{"compound": "Si0.5Ge0.5(100)-(2×1), with one Cl on each dimer atom", "system": "etch step Cl2(g) → Cl (held as an anion, near the surface but with no covalent bond to it) + Cl (on its neighbour Si and a further Ge), with the surface's Si-Ge parted (the first reaction of Cl2 near the Si-Si back bond of (*Ge)(*Si)SiCl2; once the site has reacted with 1 Cl2), simulation cell with a 1.22 nm² cross-section parallel to the surface", "method": "r2SCAN+rVV10", "remark": "not checked against measurements; includes the strain of a crowded layer; one random arrangement of the alloy", "energy of adsorption before the reaction step (negative if bound) [eV]": -0.21, "energy of reaction, separated reactants to product [eV]": 0.19}